First-principles data

Task: estimate the DFT-PBEsol result for Ag<sub>4</sub>SiCO<sub>6</sub> (space group Pm) (remark: doubtful: the cell and its end members may not have kept one structure).
Answer: energy of mixing ΔE<sub>mix</sub> (reference states: Ag<sub>2</sub>CO<sub>3</sub> and Ag<sub>2</sub>SiO<sub>3</sub>, both in space group P21/m) 0.625 meV per atom